Computed values

We ran r2SCAN meta-GGA on MnFe5 [P6_3mc] and found that its largest atomic moment is 3.63 μB, its magnetisation is 2.53 T, its size of the spin polarisation at Fermi level is 29 % and its lead of parallel spins over the best other order is 41 meV per magnetic atom.

When cesium metaphosphate [P2_13] is calculated with r2SCAN0, the calculated band gap is 7.8 eV.

When TiTa2AgZnSn2Ge [Pmm2] is calculated with r2SCAN meta-GGA, the calculated band gap is 0.0 eV.

When KAl2IrO6 [P312] is calculated with r2SCAN+rVV10, the volume is 14 Å³ per atom.